{"compound": "Ag1 Sc1 Te2", "space_group": "P-3m1", "method": "rev-vdW-DF2", "mean atomic volume [Å³ per atom]": 25.9}
{"compound": "Ag2 Ga3 Li1 O6", "space_group": "C2/m", "method": "MACE-MPA-0 (machine-learned potential)", "mean atomic volume [Å³ per atom]": 12.2}
{"compound": "CuAgB2S4", "space_group": "I-4", "system": "-1.2% biaxial strain in the (100) plane", "method": "PBEsol+U", "computed smallest valence-to-conduction band gap at the same k-point [eV]": 2.110}
{"compound": "As4 Ca3 Cu2 Mg2", "space_group": "P-3m1", "method": "vdW-DF3-opt1", "remark": "doubtful: the gap is so narrow that the bands may be inverted", "directional harmonic mean hole mass ⟨1/mh*⟩⁻¹ [mₑ]": 0.116}
{"compound": "Sc2CuPd", "space_group": "Fm-3m", "method": "SCAN", "density of electronic states g(E) within roughly 0.2 eV on either side of the Fermi level [states/eV per atom]": 0.642, "⟨vF⟩ [10⁵ m/s]": 5.601}
{"compound": "ordered Cs0.5K0.5AgO2", "space_group": "C2", "system": "(001) plane strained biaxially by -3%", "method": "r²SCAN+D3(BJ)", "lowest ω_opt(Γ) (< 0 if imaginary) [1/cm]": 55.80, "average high-frequency dielectric constant": 3.918, "long-wavelength refractive index n∞ averaged over polarisation directions": 1.979}
{"compound": "Ag1 Hf1 S4 Y1", "space_group": "Imma", "method": "r²SCAN", "lowest ω_opt(Γ) (< 0 if imaginary) [1/cm]": 47.71, "Tr(κL)/3 at 300 K [W m-1 K-1]": 2.018, "isotopically pure lattice thermal conductivity κ_pure at 300 K, averaged over x, y and z [W m-1 K-1]": 2.021}
{"compound": "Fe1 Ni2 Se4", "space_group": "C2/m", "method": "r²SCAN", "remark": "doubtful", "formation energy per atom [eV atom⁻¹]": -0.34}